DFT results

MoS2, nanosheet, strained +1.6% along both in-plane axes by GFN1-xTB (tight binding) → lowest optical phonon at the zone centre (negative if imaginary) 234.7 cm⁻¹
ordered Hf0.25Zr0.75O2 (C2/m, #12) by SevenNet-l3i5 (machine-learned potential) → formation energy -3.35 eV/atom
marcasite-type FeSe2 (Pnnm, #58) by HSE06 (remark: doubtful: the k-points may have missed a band edge, or a crossing of bands) → computed band gap 1.60 eV; vs experimental value: band gap 0.9 eV
wurtzite CdTe by Stillinger-Weber (force field) → energy relative to the zinc blende structure 0.00 meV/atom
Ge2Si (P3m1, #156) by PET-OMat-S (machine-learned potential) → bulk modulus 67 GPa
ScInO3 (R3c, #161), +1% equibiaxial strain in (0001) by PET-OMAD-S (machine-learned potential) → volume 12.3 Å³/atom
La3InB (Pm-3m, #221) by PBE → Poisson's ratio (Hill average) 0.281, longitudinal speed of sound in a polycrystal 3.578 km/s, transverse speed of sound in a polycrystal 1.976 km/s, elastic Debye temperature 210.1 K
ZrTi6N7 (C2/m, #12), +0.75% equibiaxial strain in (001) by PBEsol → longest distance from Zr to its first shell of neighbours 2.211 Å, strain normal to the (001) plane -0.413 %
rutile SnO2 (P42/mnm), -1.2% biaxial strain in the (110) plane by PBEsol → lattice constant a 4.752 Å, lattice constant c 3.173 Å, density 6.986 g/cm³, mean distance to the nearest neighbour 2.048 Å, shortest distance from Sn to its first shell of neighbours 2.038 Å, longest distance from Sn to its first shell of neighbours 2.070 Å; vs experimental value: unstrained SnO2 (cassiterite, P42/mnm): density 6.99 g/cm³ (gem-quality mineral); unstrained SnO2 (tetragonal, P42/mnm): a = 4.738, c = 3.187 Å
Na3Hg (Fm-3m) by LDA → density of states within about 0.2 eV of the Fermi level 0.403 states/eV per atom, mean Fermi velocity 8.263 10⁵ m/s
InPbSi (P63/mmc, #194), at 0.5 gigapascals by r2SCAN → lattice constant a 5.167 Å, lattice constant c 6.331 Å, density 7.941 g/cm³, mean distance to the nearest neighbour 3.044 Å, shortest distance from Pb to its first shell of neighbours 2.983 Å, longest distance from Pb to its first shell of neighbours 3.377 Å
Fe5Co3Pt2 (P4/mmm, #123) by MS2 (remark: doubtful: it includes the strain energy of another functional's geometry) → formation energy -0.21 eV/atom
HfV4S5Se5 (P3m1, #156), at 1 gigapascals by PBE+D3(BJ) → largest spin moment on one atom 0.915 μB
ordered MoS0.5Se1.5 (P3m1, #156), +0.75% equibiaxial strain in (0001) by PBE+D3(BJ) → energy relative to the unstrained cell 1.546 meV/atom, mean in-plane stress, positive in tension 1.791 GPa
V2GaN (P63/mmc, #194), +2% strain applied along the [0001] axis by PBEsol → volume 11.5 Å³/atom
Nb3Mn8Si (P3m1, #156) by PBE → formation energy -0.15 eV/atom